{"compound": "amorphous SiOCN network in which 11% of the atoms are hydrogen (simulation cell Si40O40N18C10H14)", "system": "one HCl molecule, lowest-energy interstitial site of one cell, centre 2.77 Å from the nearest pristine host atom, shortest contact with the host H···O 1.99 Å", "method": "r2SCAN on r2SCAN+rVV10 geometries", "remark": "not checked against measurements; the glass is a bond-switching model; for the intact gas, which may also react with the glass", "E_sol (vs. free gas, < 0 if bound) [eV]": -0.30}
{"compound": "CO adsorbed on silanol-terminated α-quartz SiO2(0001), 9.7 geminal Si–OH nm⁻²", "system": "0.70 intact molecules per nm²", "method": "r2SCAN+rVV10", "shortest nonbonded C···Si distance between adsorbate C and surface Si [Å]": 3.58, "largest C-O bond length change, adsorbed minus free molecule [Å]": -0.001}
{"compound": "H/Si(110) surface, H-covered everywhere but the reaction site", "system": "reaction SiH3Cl(g) → SiH2Cl* + H* (dissociative adsorption) at two top atoms that surface each other across a trough (bare Si and bare Si), periodic surface cell, 1.25 nm²", "method": "r2SCAN+rVV10", "R(Si-Si) in the transition-state geometry, new bond [Å]": 3.00, "transition-state interatomic distance of the H–Si bond made in the reaction [Å]": 2.19, "R(Si-H) in the transition-state geometry, bond broken [Å]": 1.56, "lower bound on the imaginary mode frequency at the first-order saddle point [1/cm]": 412}
{"compound": "[MnF3(OH)]2- (solvent: water)", "system": "tetrahedral, sextet", "method": "B3LYP-D4/C-PCM with no outer waters", "O–H bond length for the most positively charged H [Å]": 0.967, "zero-point vibrational energy [kJ/mol]": 38.2, "CN_Mn": 4}
{"compound": "first intermediate in the aqueous cleavage of the Al-O bond of [Al(OH)3-OSi(OH)3]⁻ (a cluster model of a silicate of Al) by HF2⁻", "system": "3 further explicit waters, etchant at 1 mol/L, a path on which the metal first binds the new group; at this point: with the bond whole and a new group other than water on the metal", "method": "B3LYP-D4/C-PCM", "remark": "continuum solvation is poor at so high a charge", "Al–O distance to the leaving group [Å]": 1.740, "d(Al–F) of the new bond [Å]": 1.717, "angle between the newly formed bond and the leaving-group bond [°]": 108}
{"compound": "neutral Sc atom interacting with a neutral Nb atom in vacuum", "system": "lowest-lying state found, central collision (b = 0), energy in the centre-of-mass frame", "method": "scalar-relativistic CCSD(T)", "remark": "not checked against measurements", "apsis of the collision at 1 eV [Å]": 1.737, "apsis of the collision at 3 eV [Å]": 1.647, "apsis of the collision at 10 eV [Å]": 1.487, "apsis of the collision at 30 eV [Å]": 1.291, "apsis of the collision at 100 eV [Å]": 1.036, "apsis of the collision at 300 eV [Å]": 0.807}
{"compound": "4H-SiC", "system": "Zn(C), 4H phase, C h-site, charge q = 0, 2 unpaired spins, isotropic average", "method": "PBEsol (partly with r2SCAN force constants) + T-matrix and Boltzmann transport", "remark": "the same calculation in r2SCAN missed its lab check; leaves out scattering by the defect's spin or reorientation; may not be converged in the phonon mesh; rough, as it's largely extrapolated to long waves; from a small supercell, whose images affect the defect strongly; sensitive to a small gap between the defect's levels", "lattice thermal conductivity (LTC) with 1 × 10^21 defects/cm^3 at T = 300 K [W/(m K)]": 39.6}
{"compound": "the gas-phase dissociation SnCl4(py)⁺ (in loosely held pieces) → SnCl3(py) + Cl⁺", "system": "py: pyridine", "method": "ωB97M-V//ωB97X-D3(BJ)", "remark": "not checked against measurements; DFT may falsely share the charge between the ion's pieces", "D(0 K) [eV]": 6.98}
{"compound": "amorphous SiO2 on an amorphous InGaZnO4 substrate", "system": "O atom (bonded to 1 Si at 1.64 Å and 2 In at 2.15 to 2.23 Å; 3.2 Å from the defect's centre; 0.1 Å into the amorphous InGaZnO4 from the interface) at an O vacancy with added N (charge +3; spin moment 2 μB; 0.2 Å into the amorphous InGaZnO4 from the interface) in a stack", "method": "PBEsol ΔSCF on HSE06 geometries", "remark": "atoms' shifts narrowly missed their lab check; one small model of the interface; the mean of any spin-split line; includes a wider rearrangement of the stack; atoms move off their sites", "ΔEB(O 1s) referenced to the average line position inside the a-InGaZnO4 layer without the defect [eV]": 1.40}
{"compound": "Al-substituted m-phase HfO2 (P21/c) with an Al cation fraction of 6.25% and a compensating O-vacancy fraction of 1.56%", "system": "film constrained in plane to the (111) net of the polar phase, biaxially strained by 0%, own lowest-energy orientation, alloy modeled by one Hf30Al2O63 SQS", "method": "r2SCAN+rVV10", "remark": "the monoclinic phase is strongly distorted", "cell volume per cation [Å^3]": 34.56, "mean in-plane stress (tensile positive) [GPa]": 3.0}
{"compound": "ZrCl4 on the clean Ti-terminated TiN(111) surface", "system": "1.08 intact molecules per nm²", "method": "vdW-DF2", "remark": "partly dissociated, with a bond stretched by over 18%; at best metastable, as a reacted form is lower in r2SCAN+rVV10", "length of the shortest adsorbate-to-surface Zr-Ti bond [Å]": 2.63}
{"compound": "individual Cu atom on an uncovered GaN(10-10) substrate", "method": "transition-state theory on rev-vdW-DF2 with r2SCAN+rVV10's prefactor", "remark": "the same calculation in r2SCAN+rVV10 missed its lab check on barriers", "hop frequency per pathway in the second easiest direction at 25 °C [s⁻¹]": 8.8e-05, "hop frequency per pathway in the second easiest direction at 100 °C [s⁻¹]": 0.25, "hop frequency per pathway in the second easiest direction at 250 °C [s⁻¹]": 2200, "hop frequency per pathway in the second easiest direction at 400 °C [s⁻¹]": 330000}
{"compound": "rutile TiO2 with 2 Ti replaced by Y and 1 oxygen vacancy in a supercell of 8 formula units", "system": "most stable configuration found, fully relaxed cell, orthorhombic Imm2, parent rutile axes with a ≤ b, monodomain, constant strain, T = 0 K", "method": "DFT (LDA)", "remark": "the same calculation in r2SCAN+rVV10 missed its lab check; undoped rutile TiO2 comes out much too soft", "smallest principal value of the zero-frequency dielectric tensor": 13.9, "intermediate principal static dielectric constant": 39.6, "largest principal zero-frequency dielectric constant": 43.8}
{"compound": "TaN/Cu(100) interface with fcc Cu and a thin melt-quenched TaN layer", "system": "45 atoms/nm² layer, averaged over 2 samples, 102 Å² surface cell", "method": "DFT (r2SCAN)", "remark": "not checked against measurements; a learned potential made the layer", "fraction of reflected electrons with conserved in-plane wavevector": 0.16, "fraction of electrons undergoing interband reflection": 0.00}
{"compound": "gas-phase reaction GeClI3⁻ → GeI3 + Cl⁻", "method": "ωB97M-V//ωB97X-D3(BJ)", "remark": "not checked against measurements", "D(0 K) [eV]": 2.49}
{"compound": "bare Ru(0001)", "system": "reaction CCTBA → Co2(CO)5(C6H10)* + CO* (CCTBA = dicobalt hexacarbonyl tert-butylacetylene), 1.01 nm² cell", "method": "r2SCAN+rVV10", "remark": "this method missed its lab check on barriers; a lower path may exist", "TS energy relative to separated reactants [eV]": -6.89}
{"compound": "TaN", "space_group": "P-6m2", "system": "Ti(Ta), rich limits from the elemental reference phases or the onset of spontaneous vacancy formation, neglecting secondary compound phases", "method": "DFT (r2SCAN)", "remark": "not checked against measurements", "defect formation energy of dissolved Ti, Ta-rich chemical potentials, bulk Ti reference [eV]": -0.75, "defect formation energy of dissolved Ti, N-rich chemical potentials, bulk Ti reference [eV]": -3.40}
{"compound": "W2CoB2", "space_group": "Immm", "method": "r2SCAN+SOC", "remark": "not checked against measurements", "ballistic conductance per unit area across the (001) plane [×10¹⁵ S/m²]": 0.539, "ballistic conductance per unit area across the (100) plane [×10¹⁵ S/m²]": 0.696, "ballistic conductance per unit area across the (010) plane [×10¹⁵ S/m²]": 0.791, "ballistic conductance per unit area across the (110) plane [×10¹⁵ S/m²]": 0.719, "ballistic conductance per unit area across the (101) plane [×10¹⁵ S/m²]": 0.674, "ballistic conductance per unit area across the (011) plane [×10¹⁵ S/m²]": 0.731}
{"compound": "hydroxylated monoclinic HfO2(001), with 7.6 bridging OH per nm²", "system": "reaction O-H* + MoO2Cl2 → O-MoO2Cl* + HCl (first ligand exchange), 1.06 nm² cell", "method": "r2SCAN+rVV10", "bond distance of the new Mo-O bond in the product state [Å]": 2.23}
{"compound": "the Σ3 (110) twist grain boundary in CsCl-type NiAl", "method": "DFT-PBEsol", "remark": "not checked against measurements", "EGB [J/m²]": 0.509}
{"compound": "(2×1) phase of Cl-covered Si(001)", "system": "reaction SiCl2(g) + Cl* → SiCl3* (insertion in a surface bond) at a surface Ge atom next to Ge, periodic surface cell, 2.36 nm²", "method": "r2SCAN+rVV10", "change in activation energy on including ZPE, with the adsorbed state as the initial state [eV]": 0.01, "ZPE contribution to the saddle-point energy relative to the separated reactants [eV]": 0.02, "change in zero-point energy on adsorption, before reaction [eV]": 0.02, "difference in zero-point energy between the product and the separated reactants (product minus reactants) [eV]": 0.07}
{"compound": "perovskite SrTiO3 with 1 Al for Ti and 1 Nb for Ti in 8 formula units", "system": "lowest arrangement found, stress-free, space group Pm, pseudocubic axes a ≤ b ≤ c", "method": "DFT-PBEsol", "remark": "the same calculation in PBEsol on the r2SCAN+rVV10 structure missed its lab check", "ion-clamped dielectric constant in the a direction": 5.78, "bb component of the electronic dielectric tensor": 5.78, "ε∞ along c": 5.92}
{"compound": "wurtzite-structure AlN with 6.25% cation-site occupancy by silicon and 2.08% charge-compensating metal-site vacancies", "system": "(0001) film, biaxial strain ε = 0%, one Al44Si3N48 quasirandom cell, no domain walls", "method": "DFT (LDA)", "remark": "not checked against measurements", "elastic stiffness constant C11 [GPa]": 384, "elastic stiffness constant C12 [GPa]": 139, "elastic stiffness constant C13 [GPa]": 109, "elastic stiffness constant C33 [GPa]": 359, "elastic stiffness constant C44 [GPa]": 112}
{"compound": "host-network oxygen near the interface of a-InGaZn4O7 covered by a-Al2O3", "system": "6.7 Å into the amorphous InGaZn4O7 from interface 2, total charge +1, reaction: O-H → H on another O, sought towards the channel's middle", "method": "HISS", "remark": "one path at one site in one model; not checked against measurements", "forward activation energy [eV]": 0.71}
{"compound": "loss of one Cl atom from adsorbed SiBrCl2 to the surface, forming SiBrCl* and Cl*, on Si-terminated Mo3Si(110)", "method": "rev-vdW-DF2", "Cl-Si separation at the saddle point for the dissociating bond [Å]": 3.09, "rigid-slab imaginary frequency at the first-order saddle point, given as a positive number [1/cm]": 85, "transition-state net Bader charge of the adsorbate [e]": -0.64, "ZPVE correction to the forward barrier height [eV]": -0.02}
{"compound": "the gas-phase reaction TeFCl → TeCl + F", "method": "a collision-limit estimate on PBE0-D3(BJ)", "remark": "not checked against measurements; spin-orbit coupling is treated only roughly", "upper-limit estimate of log10(k∞ / s⁻¹) at T = 200 °C": -21.0, "upper-limit estimate of log10(k∞ / s⁻¹) at T = 300 °C": -14.6, "upper-limit estimate of log10(k∞ / s⁻¹) at T = 400 °C": -10.0}
{"compound": "an isolated pair of neutral Ca and Se atoms", "system": "lowest electronic state found, relative to the separate atoms", "method": "scalar-relativistic LDA", "remark": "not checked against measurements", "interaction energy at a separation of 2 Å [eV]": -2.531, "interaction energy at a separation of 2.2 Å [eV]": -3.960}
{"compound": "Σ9 (114)[1-10] symmetric tilt grain boundary in fluorite CoSi2", "method": "DFT (r2SCAN)", "remark": "not checked against measurements; may include another fault beside the boundary; a lower structure may exist", "W_sep (work of separation) [J/m²]": 3.30}
{"compound": "reaction W(CO)4(PF3)⁺(g) → W(CO)4(g) + PF3⁺(g)", "method": "ωB97M-V//ωB97X-D3(BJ)", "remark": "not checked against measurements; far from the other functionals", "D(0 K) [eV]": 5.20}
{"compound": "amorphous Al2O3 with 7.2 OH/nm²", "system": "reaction GeH4 → GeH3* + H*, in-plane cell area 1.11 nm², pressure of the gas 10 Pa", "method": "transition-state theory on ωB97M-V//r2SCAN+rVV10", "remark": "r2SCAN+rVV10 missed its lab check on sticking probabilities; includes a surface proton's move; one patch of a glass that a learned potential made; the product can fall back, so it assumes a further step that takes 1 s; the slab has a lower form; with estimated vibrations", "log10 of the net rate per site in s⁻¹ at 150 °C, ignoring competing reactions": -20.3, "log10 of the net rate per site in s⁻¹ at 250 °C, ignoring competing reactions": -18.6, "log10 of the net rate per site in s⁻¹ at 350 °C, ignoring competing reactions": -17.5, "log10 of the net rate per site in s⁻¹ at 450 °C, ignoring competing reactions": -16.7}
{"compound": "Ni", "space_group": "Fm-3m", "system": "migration of the N interstitial, FM, p(N2) = 1 bar, dilute-solution approximation, compound formation neglected", "method": "PBEsol + harmonic transition-state theory on rescaled RPBE geometries and vibrations", "remark": "the same calculation in RPBE missed its lab check on diffusivities", "log₁₀[Φ/(atoms m⁻¹ s⁻¹)] at 100 °C": -7.0, "log₁₀[Φ/(atoms m⁻¹ s⁻¹)] at 400 °C": 4.2, "log₁₀[Φ/(atoms m⁻¹ s⁻¹)] at 800 °C": 9.5}
{"compound": "the reaction CCN* → C2* + N* on Ni/Si-terminated NiSi(111)", "method": "harmonic transition-state theory on r2SCAN+rVV10//rev-vdW-DF2", "remark": "the same calculation in rev-vdW-DF2 missed its lab check on barriers", "base-10 logarithm of the forward reaction rate constant in s⁻¹ at 200 °C": -4.7, "base-10 logarithm of the forward reaction rate constant in s⁻¹ at 300 °C": -1.5, "base-10 logarithm of the forward reaction rate constant in s⁻¹ at 400 °C": 0.8, "log10 of the reverse reaction rate per site in s⁻¹ at unit coverages and 300 °C": 1.0}